With r²SCAN, we obtain for V_Y[0] in YRh₂GaSi in P4/nmm, No. 129 (30 atoms per supercell, pure elements as reference) a formation energy E_f of 4.1 eV. Calculations on BaMnP in P4/nmm, No. 129 with r²SCAN yield a near-Fermi-level density of states (DOS, window half-width ≈ 0.4 eV) of 0.604 states/eV per atom, a spin polarization near the Fermi level of -27.90 % and a maximum local spin moment of 2.037 μB. With LDA, we obtain for a 2D sheet of BiSF in P3m1, No. 156 (1 monolayer) an energy of cleavage of 0.3 J/m2. Calculations on RbIO₃ in Pmn2₁, No. 31 with MACE-MPA-0 (machine-learned potential) yield a formation enthalpy of -1.2 eV per atom. Calculations on the (100) facet of TaRuRhGe in I-4m2, No. 119 (6.0 Å thin film) with r²SCAN yield an average nearest-neighbour interatomic distance of 2.633 Å, a film thickness (nucleus to nucleus) of 4.147 Å and a separation of the closest pair of atoms of 2.569 Å. Calculations on Co6Mg3AlSi2 in Immm with LDA yield a formation enthalpy of -0.4 eV per atom. With r²SCAN, we obtain for Zr₆IrSb₂ in P-62m, No. 189 a formation enthalpy of -0.8 eV per atom. With MS-B86bl, we obtain for Oᵢ[0] in Mg₃Pd in P6₃cm, No. 185 (24-atom simulation cell, Mg-rich chemical potentials) (remark: doubtful: it includes the strain energy of another functional's geometry) a formation energy E_f of -3.3 eV. With HSE06, we obtain for the (101) facet of alpha-TeO₂ (8.1 Å thin film) an E_vac − E_CBM of 3.3 eV. With MACE-MPA-0 (machine-learned potential), we obtain for Ni_Co in Cr₂Rh₉Co in P4/mmm, No. 123 (substituted fraction x = 1/4) a ΔE_sub of -0.1 eV. With r²SCAN, we obtain for Ga_Cd (next to 1 S and 3 Te) in Cd₃S₂Te in P6₃mc, No. 186 (substituted fraction x = 1/18) a lattice constant a of 4.317 Å, a unit-cell parameter c of 21.15 Å, an average distance from the dopant site to its 4 nearest neighbors of 2.546 Å and a relative variation of the volume per atom of -0.032 %. With r2SCAN+SOC, we obtain for the (100) surface of YSc2ZrSb2 in I4mm (8.3 Å film) a workfunction of 3.4 eV. With PBEsol, we obtain for the (001) facet of Ti₄MoC₄ in I4/m, No. 87 (4.3 Å thin film) a near-Fermi-level density of states (DOS, window half-width ≈ 0.2 eV) of 0.268 states/eV per atom. Calculations on P_Sb in Y₃Cu₃Sb₄ in I-43d, No. 220 (substituted fraction x = 1/16) with HSE06 yield a calculated maximum bandgap in the neighbourhood of the Fermi energy of 0.650 eV and a calculated E_LUMO − E_HOMO of 0.650 eV. Calculations on ScIrCoSn in F-43m with PBEsol (remark: without LO-TO splitting) yield a highest-frequency Γ mode without LO–TO splitting of 257 cm⁻¹. With r²SCAN, we obtain for Y₃Sc₂AlN₆ in C2/m, No. 12 a lattice constant a of 5.699 Å, a b lattice parameter of 9.865 Å, a unit-cell parameter c of 5.677 Å, a mass per unit volume of 5.165 g/cm^3, an average nearest-neighbour interatomic distance of 2.272 Å and a conventional-cell β of 109.6 degrees. Calculations on a 2D sheet of GeS in P6₃mc, No. 186 (3L) with rVV10 yield an average nearest-neighbour interatomic distance of 2.456 Å, a distance between the outermost atomic planes of 10.22 Å and an average interlayer distance d of 4.433 Å. Calculations on a 2D sheet of beta-H₂CoO₂ (1 monolayer) with rev-vdW-DF2 yield a near-Fermi-level density of states (DOS, window half-width ≈ 0.2 eV) of 0.857 states/eV per atom, a spin polarization near the Fermi level of -99.54 % and a maximum local spin moment of 2.606 μB. With HSE06, we obtain for Cr4ZnGaS8 in I-4m2 a near-Fermi-level density of states (DOS, window half-width ≈ 0.4 eV) of 0.281 states/eV per atom, a spin polarization near the Fermi level of 68.36 % and a maximum local spin moment of 3.061 μB. Calculations on the (010) facet of Zr₆IrCu₅ in Cmmm, No. 65 (6.8 Å thin film) with r2SCAN+SOC (remark: doubtful: it includes the strain energy of another functional's geometry) yield a surface energy σ of 1.8 J/m2. Calculations on Si_Ge[0] (next to 1 Si and 3 Sn) in SnGe₄Si₉ in R3m, No. 160 (supercell of 42 atoms) with r2SCAN-L yield a near-Fermi-level density of states (DOS, window half-width ≈ 0.4 eV) of 0.060 states/eV per atom. Calculations on a neutral Ge vacancy (next to 4 Ta, 4 V and 1 Zr) in ZrTaV2Ge2 in P4mm (24-atom cell) with HSE03 yield a near-Fermi-level density of states (DOS, window half-width ≈ 0.4 eV) of 0.468 states/eV per atom. Calculations on the (001) facet of Mg₅Pd₆Sn in P2/m, No. 10 (13.2 Å thin film) with PBEsol yield a near-Fermi-level density of states (DOS, window half-width ≈ 0.2 eV) of 0.402 states/eV per atom. Calculations on the (11-20) facet of FrScSe₂ in P6₃/mmc, No. 194 (4.0 Å thin film) with HSE06 yield an average nearest-neighbour interatomic distance of 2.882 Å, a film thickness (nucleus to nucleus) of 3.085 Å and a separation of the closest pair of atoms of 2.588 Å. With LDA, we obtain for Re_Ta in M-YTaO₄ in C2/c, No. 15 (substituted fraction x = 1/4) a net spin magnetisation per cell of 2 μB and a maximum local spin moment of 1.262 μB. With PET-MAD-S 1.6 (machine-learned potential), we obtain for Hf₂Zr₄S₃ in P-1, No. 2 a volume per atom of 20 Å³ per atom. With HSE06, we obtain for Mn_Fe in FeAsO₄ in P-1, No. 2 (substituted fraction x = 1/10) a ΔE_sub of -0.1 eV. With r2SCAN+rVV10, we obtain for ZrAgInSn in Pmmm, No. 47 a volume per atom of 21 Å³ per atom. Calculations on the (001) facet of Ti₆AuGa₅ in Immm, No. 71 (5.9 Å thin film) with r²SCAN yield a calculated energy gap of 0.0 eV. With rMS-RPBEl, we obtain for Y2Hf4C3N3 in P2/m (remark: doubtful: it includes the strain energy of another functional's geometry) a formation enthalpy of -1.3 eV per atom. Calculations on V_Ba[0] (next to 4 H) in Ba₈Sb₄OH₂ in I4/mmm, No. 139 (supercell of 30 atoms) with optB86b-vdW (remark: doubtful: the moment doesn't fit the electron count, so bands are partly filled on this k-mesh) yield a net spin magnetisation per cell of 0.662 μB and a maximum local spin moment of 0.044 μB. With PBEsol, we obtain for Sb substituting for Te (site 4 of 4) in HgZn3Te4 in P1 (1 in 16) a ΔE_sub of 1.2 eV.